First-principles data

Compound  Symmetry  Case  Functional  Remark  Result
CH3C(C)OH adsorbed on Ru/Si-terminated CsCl-type RuSi(110)  -  -  RPBE//rev-vdW-DF2  the same calculation in rev-vdW-DF2 missed its lab check  formation energy (against CH4(g), H2O(g) and H2(g)) 4.38 eV
COH adsorbed at the Al-terminated γ-TiAl(110) surface  -  -  RPBE//rev-vdW-DF2  the same calculation in rev-vdW-DF2 missed its lab check  formation energy (against CH4(g), H2O(g) and H2(g)) 2.20 eV
F_O in amorphous In-Zn oxide (In:Zn = 1:3)  -  at an O site originally bonded to Zn at 1.97 Å, Zn at 1.99 Å, Zn at 2.06 Å, In at 2.22 Å, Fermi level at the conduction band minimum, against ½F2 and ½O2  DD-PBE0  a learned potential made the glass; not checked against measurements; one site in one model  formation energy (charge +1) -0.71 eV; formation energy (charge -1) 2.33 eV
Ni(iPr-dad) adsorbed on Ni(111)  -  iPr-dad: 1,4-diisopropyl-1,4-diazabutadiene  rev-vdW-DF2  this method missed its lab check  formation energy (against Ni(s), CH4(g), NH3(g) and H2(g)) 6.41 eV
SiCl2CH3 on Mo(110)  -  -  rev-vdW-DF2  this method missed its lab check; some starts fell apart, so it may be short-lived  formation energy (against CH4(g), SiH4(g), HCl(g) and H2(g)) -3.48 eV
TiN  Fm-3m  neutral Ti vacancy, rich limits set by the pure elements or spontaneous vacancies, ignoring other compounds  PBEsol on r2SCAN geometries  not checked against measurements  formation energy (Ti-rich) 2.54 eV; formation energy (N-rich) 0.00 eV
substitutional fluorine impurity (F_O) in amorphous InGaZnO4 prepared by melt quenching at 270 K/ps  -  at an O site originally bonded to Ga at 1.88 Å, Ga at 1.91 Å, Zn at 2.09 Å, In at 2.28 Å, Fermi level at the conduction band minimum, against ½F2 and ½O2  HISS  a learned potential made the glass; not checked against measurements; one site in one model; may include the glass's own relaxation  formation energy (charge +1) -0.13 eV
BO adsorbed on Ni/Si-terminated NiSi(111)  -  -  RPBE//rev-vdW-DF2  the same calculation in rev-vdW-DF2 missed its lab check  formation energy (against BH3(g), H2O(g) and H2(g)) -1.77 eV
CH3CHCH adspecies on the Si termination of Mo3Si(110)  -  -  RPBE//rev-vdW-DF2  the same calculation in rev-vdW-DF2 missed its lab check  formation energy (against CH4(g) and H2(g)) 3.22 eV
nitrogen incorporated in place of oxygen in an amorphous oxide of In, Ga and Zn in the atomic ratio 2:1:3  -  at an O site originally bonded to Zn at 1.88 Å, Zn at 1.92 Å, In at 2.04 Å, Fermi level at the conduction band minimum, against ½N2 and ½O2  HSE06 hybrid DFT  a learned potential made the glass; not checked against measurements, and a related check on crystals missed; one site in one model  formation energy (charge -1) 4.33 eV
Si_C defect near the polar-face SiO2/4H-SiC interface  -  5.8 Å into the 4H-SiC from interface 2, the C face, (000-1), of 4H-SiC against SiO2, at a site bonded to 4 Si, Fermi level at the VBM of 4H-SiC, against Si and graphite  r2SCAN meta-GGA  one site in one model; not checked against measurements  formation energy (charge +2) 4.50 eV; formation energy (charge +1) 4.20 eV; formation energy (charge 0) 4.31 eV
oxygen interstitial (O_i) in amorphous Ga-Zn oxide with Ga:Zn = 1:1  -  at a site where it rests at charge 0 as a peroxide ion, with O bonded to Zn at 1.99 Å, Ga at 2.01 Å, and O bonded to Ga at 1.89 Å, Fermi level at the conduction band minimum, against ½O2  HISS  a learned potential made the glass; not checked against measurements, and a related check on crystals missed; a single hole may be bound too weakly; one site in one model; includes a lasting rearrangement of the glass  formation energy (charge -1) -0.42 eV
chlorine incorporated in place of oxygen in an amorphous oxide of In, Ga and Zn in the atomic ratio 3:2:1  -  at an O site originally bonded to Ga at 1.86 Å, Ga at 1.95 Å, In at 2.15 Å, Fermi level at the conduction band minimum, against ½Cl2 and ½O2  r2SCAN meta-GGA  a learned potential made the glass; not checked against measurements; one site in one model; in a larger cell the conduction band may take its electrons; includes a lasting rearrangement of the glass  formation energy (charge -1) 3.61 eV
P2 adspecies on the Si termination of CoSi2(111)  -  -  rev-vdW-DF2  this method missed its lab check; some starts fell apart, so it may be short-lived  formation energy (against PH3(g) and H2(g)) -1.52 eV
fluorine interstitial (F_i) in amorphous In-Zn oxide with In:Zn = 2:1  -  at a site where it rests at charge -1 as a fluoride ion, with F bonded to In at 2.17 Å, In at 2.24 Å, Fermi level at the conduction band minimum, against ½F2  HSE06 (relaxed in HSE06)  a learned potential made the glass; not checked against measurements; one site in one model  formation energy (charge -1) -2.40 eV
N_O in amorphous In-Zn oxide (In:Zn = 1:5)  -  at an O site originally bonded to Zn at 1.95 Å, Zn at 1.96 Å, Zn at 1.96 Å, Zn at 2.01 Å, Fermi level at the conduction band minimum, against ½N2 and ½O2  r2SCAN meta-GGA  a learned potential made the glass; not checked against measurements, and a related check on crystals missed; one site in one model  formation energy (charge +1) 5.06 eV; formation energy (charge -1) 4.21 eV
interstitial oxygen near the interface between amorphous HfO2 and the underlying amorphous InGaZnO4  -  1.8 Å into the amorphous HfO2 from interface 1, bonded to 3 Hf at charge +2, bonded to 1 Ga + 2 Hf + 1 In at charge -2, Fermi level at the VBM of amorphous InGaZnO4, against O2 molecules  HISS  one site in one model; the defect moves or rebonds away from this site; not converged with the cell's size; not checked against measurements  formation energy (charge +2) -3.76 eV
Ta(CO) adspecies on the Si termination of TaSi2(10-12)  -  -  r2SCAN+rVV10//rev-vdW-DF2  the same calculation in rev-vdW-DF2 missed its lab check; the surface itself rearranges  formation energy (against Ta(s), CH4(g), H2O(g) and H2(g)) 1.39 eV
Ta(NH)Br4 adsorbate on an ε-TaN(10-11) slab with N termination  -  -  RPBE//rev-vdW-DF2  the same calculation in rev-vdW-DF2 missed its lab check  formation energy (against Ta(s), HBr(g), NH3(g) and H2(g)) -6.55 eV
molecular O2 at an interstitial site in a-In-Zn-O (In:Zn atomic ratio 1:2)  -  at a site beside a void where it rests at charge -1 as a superoxide ion, with O bonded to Zn at 2.08 Å, Zn at 2.15 Å, Zn at 2.49 Å, and O bonded to In at 2.22 Å, In at 2.47 Å, Fermi level at the conduction band minimum, against O2 gas  DD-PBE0  a learned potential made the glass; not checked against measurements, and a related check on crystals missed; without dispersion; one site in one model  formation energy (charge -2) -0.23 eV
BN adsorbed at the (011) face of IrSi with Si termination (axis convention b < a < c)  -  -  optB88-vdW//rev-vdW-DF2  the same calculation in rev-vdW-DF2 missed its lab check  formation energy (against BH3(g), NH3(g) and H2(g)) -0.79 eV
SiH3SiHSiH3_ad on the Si termination of tetragonal MoSi2(112) already bearing O adatoms at an areal density of 12.1 nm⁻²  -  1.24 nm² cell  r2SCAN+rVV10//rev-vdW-DF2  the same calculation in rev-vdW-DF2 missed its lab check on clean surfaces; the surface itself rearranges; the layer has a lower arrangement that the search missed; may include a further rebuilding of the surface  formation energy (against SiH4(g) and H2(g)) -0.56 eV; change in adsorption energy from the clean surface (positive if weaker) 0.53 eV
fluorine incorporated in place of oxygen in an amorphous oxide of In, Ga and Zn in the atomic ratio 1:3:2  -  at an O site originally bonded to Ga at 1.84 Å, Zn at 1.89 Å, In at 2.16 Å, Fermi level at the conduction band minimum, against ½F2 and ½O2  HISS  a learned potential made the glass; not checked against measurements; one site in one model; may include the glass's own relaxation; the ion has left its site, so it's more like an interstitial near a neutral vacancy  formation energy (charge -1) 0.11 eV
CH3CNCH3 adsorbed on Al-terminated RuAl(100)  -  -  optB88-vdW//rev-vdW-DF2  the same calculation in rev-vdW-DF2 missed its lab check  formation energy (against CH4(g), NH3(g) and H2(g)) 2.06 eV